DFT results

We ran DFT-PBEsol on hexagonal Ge2Mo3SiTi3 (space group P-62m, #189) and found that its heat of formation is -0.6 eV atom⁻¹.
When rhombohedral Pb2SeTe (space group R3m, #160) is calculated with PET-MAD-S 1.6 (machine-learned potential), the volume is 42 Å³/atom.